crystal	space group	theory	result
matlockite-type BrFSr	-	PET-OMAD-S (machine-learned potential)	directionally averaged lattice thermal conductivity κ_L at room temperature 2.380 W/(m K); lattice thermal conductivity perpendicular to the c axis at room temperature 2.809 W/(m K); κ_ph ∥ c at room temperature 1.522 W/(m K); mean κ_lat of the monoisotopic crystal at room temperature 2.391 W/(m K)
C₈Cs	P6/mmm	optB86b-vdW	average DOS within approximately ±0.2 eV of the Fermi level 0.216 states/eV per atom